First-principles data

The (100) surface of Pt5Ge2 [C2/c] was studied in r2SCAN, where its vacuum work function equals 4.99 eV. Within r2SCAN, the (321) surface plane of bcc chromium is found to have a vacuum work function of 4.10 eV. In experiments on Cr (Im-3m), the work function is 4.6 eV (clean surface). The (001) surface plane of Ni₃Sn₄ [C2/m, No. 12] (no spin) was studied in r2SCAN, where its vacuum work function equals 4.37 eV. Within r2SCAN, the (151) surface of Ni5Si [Cmmm] is found to have a vacuum work function of 4.81 eV.